{"compound": "Si(100)-(2×1), with one H on each dimer atom", "system": "surface Si atom (bonded to H and 2 Si, and to F of the adsorbate; 0.1 Å above the adsorbate-free surface's top heavy atom) beside adsorbed atomic F, coverage 0.85 per nm²", "method": "r²SCAN on r²SCAN+rVV10 geometries", "remark": "a bond of the surface opens", "ground-state q_Bader(Si) [e]": 1.40, "q_Bader(Si) with the core hole (hole charge included) [e]": 0.41}